Computed values

Ge(100)-(2×1) with mixed SH/H termination, one SH and one H on every dimer, all SH on a common side of the row, etch step (*Ge)2(*GeH)Ge(SH) + HCl(g) → (*Ge)2GeCl(SH) + *GeH2 (HCl breaking the Ge-Ge dimer bond), at a site where one Ge atom starts bonded to S at 2.26, Ge at 2.45, Ge at 2.46, Ge at 2.50 Å, 1.28 nm² cell | ωB97M-V//r²SCAN+rVV10 (remark: not checked against measurements) | reactant adsorption energy before reaction (negative means binding): -0.23 eV | reaction energy relative to the separated reactants: -0.55 eV
H-covered Si(110) with one adatom bound to each topmost Si, etch step (*Si)(*SiH)2Si• + CCl4(g) → (*Si)(*SiH)2SiCl + CCl3(g) (the dangling bond taking Cl from CCl4), 1.25 nm² cell | r²SCAN+rVV10 (remark: not checked against measurements) | E_ads of the reactant (negative if bound): -0.35 eV | E(separated products) − E(separated reactants): -1.42 eV | reaction energy before product desorption (relative to isolated reactants): -1.71 eV | energy required to desorb the volatile reaction product: 0.29 eV
TiN(111), with a full layer of NH in the places of the next N, reaction N-H* + SiH2Cl2 → N-SiH2Cl* + HCl (first ligand exchange), 0.93 nm² cell | RPBE//r²SCAN+rVV10 (remark: not checked against measurements) | reactant adsorption energy (negative if bound): 0.20 eV | energy of reaction between isolated reactants and isolated products: 0.20 eV | energy of the adsorbed products relative to the separated reactants, before desorption: 0.29 eV | energy needed to release the adsorbed product into the gas phase: -0.09 eV
H-terminated Si0.5Ge0.5(100)-(2×1) with one H per dimer atom, reaction Si-H* + MgCp2 → Si-Mg(C5H5)* + CpH (ligand exchange on a hydrogen-ended surface), 1.22 nm² cell | r²SCAN+rVV10 (remark: not checked against measurements; one random arrangement of the alloy) | reactant adsorption energy (negative if bound): -0.48 eV | energy of reaction between isolated reactants and isolated products: 0.70 eV | energy of the adsorbed products relative to the separated reactants, before desorption: 0.30 eV | energy needed to release the adsorbed product into the gas phase: 0.40 eV
α-cristobalite SiO2(101) with 4.9 single silanols per nm², reaction O-WF5* + glycol → O-WF4(OCH2CH2OH)* + HF (co-reactant's ligand exchange; following O-H* + WF6 → O-WF5* + HF; the grafted W is bonded to one O of the surface), 1.63 nm² cell | r²SCAN+rVV10 (remark: not checked against measurements) | E_ads before reaction (negative = bound): -1.10 eV | E(separated products) − E(separated reactants): -0.49 eV | reaction energy from separated reactants to separated products at the most favorable site found: -0.59 eV | reaction energy ΔE_r before product desorption, referenced to the separated reactants: -1.10 eV | energy change on desorption of the product molecule (adsorbed → gas): 0.61 eV
hydroxylated monoclinic-phase HfO2 (-111), OH site density 2.3 per nm² terminal plus 2.3 per nm² bridging, reaction O-H* + Sb(OEt)3 → O-Sb(OEt)2* + EtOH (first ligand exchange), 1.31 nm² cell | ωB97M-V//r²SCAN+rVV10 (remark: not checked against measurements; other bonds change too) | reactant adsorption energy (negative if bound): -2.50 eV | energy of reaction between isolated reactants and isolated products: -1.20 eV | energy of the adsorbed products relative to the separated reactants, before desorption: -2.28 eV | energy needed to release the adsorbed product into the gas phase: 1.08 eV
2×2-reconstructed GaN(0001) surface with N adatoms and H coverage, reaction Ga(CH3)3(g) + H* → Ga(CH3)2* + CH4(g) (exchange with a surface group; the molecule's C atom bonds to the surface group's H atom, and the rest of the molecule stays on the surface) at a surface N adatom, 1.05 nm² cell | rev-vdW-DF2//r²SCAN+rVV10 (remark: not checked against measurements) | reactant adsorption energy (negative if bound): -0.36 eV
non-crystalline Si3N4 with surface concentrations [NH2] = 4.3 nm⁻² and [NH] = 4.3 nm⁻², etch step (*N)3SiF + HF(g) → (*N)2SiF2 + *NH (HF breaking the Si-N back bond), at the Si that starts bonded to F at 1.61, N at 1.74, N at 1.74 and N at 1.75 Å, whose 1.75 Å bond breaks, 1.16 nm² cell | r²SCAN+rVV10 (remark: not checked against measurements; a proton is already shared or passed in the adsorbed state; one patch of a glass that a learned potential made; one site of one small amorphous model; the surface is metastable, as it has a lower form) | E_ads of the reactant (negative if bound): -0.89 eV
H-terminated Ge(001)-(2×1), reaction GaCl3(g) + H* → GaCl2* + HCl(g) (exchange with a surface group; the two bonds swap partners) at a surface Sn atom next to Ge, 2.56 nm² cell | HSE06-D3(BJ)//r²SCAN+rVV10 (remark: not checked against measurements) | reactant adsorption energy (negative if bound): -1.05 eV | energy of reaction between isolated reactants and isolated products: -0.27 eV | energy of the adsorbed products relative to the separated reactants, before desorption: -0.61 eV | energy needed to release the adsorbed product into the gas phase: 0.34 eV
hydroxylated hexagonal La2O3(0001), with 10.0 OH per nm², reaction O-AlMe2* + H2O → O-AlMe(OH)* + CH4 (co-reactant's ligand exchange; following O-H* + AlMe3 → O-AlMe2* + CH4; the grafted Al is bonded to one O and one OH of the surface), 1.20 nm² cell | ωB97M-V//r²SCAN+rVV10 (remark: not checked against measurements) | reactant adsorption energy (negative if bound): -0.96 eV | energy of reaction between isolated reactants and isolated products: -1.60 eV | reaction energy at the most stable site found, from separated reactants to separated products: -1.92 eV | energy of the adsorbed products relative to the separated reactants, before desorption: -1.77 eV | energy needed to release the adsorbed product into the gas phase: 0.17 eV
GaAs(110) surface, no adsorbates or surface termination groups, reaction N2H4 → NHNH2* + H* (dissociative adsorption), 1.35 nm² cell | r²SCAN+rVV10 (remark: not checked against measurements) | reactant adsorption energy (negative if bound): -1.46 eV | reaction energy from separated reactants to product: -0.56 eV
clean InP(110) surface, reaction In(CH3)3(g) → In(CH3)2* + CH3* (dissociative adsorption; In(CH3)2 goes to the P atom and CH3 to the In atom) at two bonded surface atoms (bare In and bare P), 1.47 nm² cell | RPBE//r²SCAN+rVV10 (remark: not checked against measurements) | E_ads before reaction (negative = bound): -0.07 eV
sphalerite-type ZnS(110), clean surface, etch step CCl4(g) → CCl3 (near the surface, with no covalent bond to it) + Cl (on 1 Zn), where the CCl3 is held as a cation (CCl4 breaking its C-Cl bond), 1.22 nm² cell | r²SCAN+rVV10 (remark: not checked against measurements) | reactant adsorption energy before reaction (negative means binding): -0.52 eV | reaction energy relative to the separated reactants: 0.41 eV
bare anatase TiO2(101), reaction NH3 → NH2* + H* (dissociative adsorption), 1.16 nm² cell | r²SCAN+rVV10 (remark: not checked against measurements) | E_ads before reaction (negative = bound): -1.29 eV | reaction energy ΔE (separated reactants → product): -0.05 eV | E_product − E_separated reactants at the lowest-energy site found: -0.13 eV
bare MgO(100), ligand transfer O* + CH3COCl → O-CO(CH3)* + Cl*, which hands Cl to a top Mg atom (originally bonded to 5 O), 1.41 nm² cell | RPBE//r²SCAN+rVV10 (remark: not checked against measurements) | reactant adsorption energy before reaction (negative means binding): 0.27 eV | reaction energy relative to the separated reactants: -0.45 eV
clean GaSb(110) surface, reaction Al(CH3)3(g) → Al(CH3)2* + CH3* (dissociative adsorption; Al(CH3)2 goes to the Sb atom and CH3 to the Ga atom) at two bonded surface atoms (bare Ga and bare Sb), 1.58 nm² cell | RPBE//r²SCAN+rVV10 (remark: not checked against measurements) | reactant adsorption energy (negative if bound): 0.28 eV | reaction energy from separated reactants to product: 0.11 eV